AgMgCl3 (P-31m, no. 162) (+2.4% biaxial strain in the (11-20) plane, other dimensions held) was studied in r²SCAN, where its static εr equals 7.0.
Within PET-MAD-S 1.6 (machine-learned potential), Ca4Po3Te (Pm-3m, no. 221) (+3.6% biaxial strain in the (001) plane, other dimensions held) is found to have a strain energy per atom of 24.20 meV/atom and an average in-plane stress (tensile positive) of 2.855 GPa.
Within LDA, InTlF2 (Imma, no. 74) is found to have a me* of 0.30 m0.
Within HSE06, GaScN2 (Pmn21, no. 31) is found to have a calculated Eg of 3.73 eV.
CdZn3Sr2Ge2Si2 (C2, no. 5) was studied in PBEsol, where its atomic volume equals 20.0 Å³ per atom.
Sn2Pb2MgS5 (Imm2, no. 44) was studied in r²SCAN (remark: doubtful: the gap is so narrow that the bands may be inverted), where its reciprocal of the direction-averaged inverse hole effective mass equals 0.240 m0.
CsTlZrBr6 (R3) was studied in HSE06, where its calculated Eg equals 3.73 eV.
Within r²SCAN, InAl3P2Sb2 (Cm) (+2.25% shear strain between [010] and [001]) is found to have a wavenumber of the lowest-lying optical phonon at the Brillouin zone centre (negative if imaginary) of 49.18 cm-1.
Within PBEsol, Cd2Au4YLa5 (I4mm, no. 107) is found to have an atomic volume of 26.1 Å³ per atom.
CdBr3 (C2, no. 5) was studied in MS-PBEl, where its formation enthalpy equals -0.67 eV/atom.
Within r²SCAN, BeCu2SiS4 (I-42m) (+3% biaxial strain in the (100) plane, other dimensions held) is found to have a ⟨dNN⟩ of 2.221 angstrom, a shortest Si–neighbor distance in the first coordination shell of 2.184 angstrom and a maximum first-shell bond length around silicon of 2.184 angstrom.
Within mBEEF, La2PtCu (Amm2) (-1.2% biaxial strain in the (100) plane) is found to have an electronic DOS in a window of about ±0.2 eV centered on the Fermi energy of 0.861 states/eV per atom and an average electron speed at the Fermi level of 3.910 10⁵ m/s.
SrNaSeCl (R3m, no. 160) was studied in PBEsol, where its elastic stiffness constant C33 equals 28.61 GPa, its elastic stiffness constant C44 equals 7.98 GPa, its Voigt-Reuss-Hill Poisson ratio ν_VRH equals 0.300, its longitudinal sound speed in the polycrystalline material equals 3.364 km/s, its polycrystalline transverse sound velocity equals 1.799 km/s and its Debye temperature (elastic) equals 198.3 K.
KTlI2 (R3m) was studied in PBEsol, where its mean high-frequency relative permittivity equals 4.141, its long-wavelength index of refraction (isotropic average) equals 2.035 and its double refraction (ne − no) equals -0.019.
HgZn4SSe4 (R3m) was studied in HSE06, where its calculated direct gap Eg,dir equals 1.191 eV.
rock-salt ZnO (Fm-3m, no. 225) (+0.75% uniaxial strain along [001]) was studied in HSE06, where its calculated Eg equals 2.61 eV. Experiment gives unstrained ZnO (hexagonal (C6v)) a band gap of 3.44 eV (single crystal, direct).